derived from HSE06, and from the study of doping limits (r2SCAN+rVV10, against HSE06's band edges) run on GaAl₃Te₅ (R32, rhombohedral) finished: doping-limit window width = 0.04 eV